## pristine TiN(100), recoil ejection of N from the surface, kick 50° from the outward normal at a random open azimuth to the N atom, which has 5 N-Ti bonds to the surface and is outermost, 0.71 nm² cell at 0 K
r2SCAN molecular dynamics results
remark: not checked against measurements
estimated residual outward kinetic energy of N after escape, for a recoil energy of 12.61 eV: 0.42 eV
estimated residual outward kinetic energy of N after escape, for a recoil energy of 18.69 eV: 3.66 eV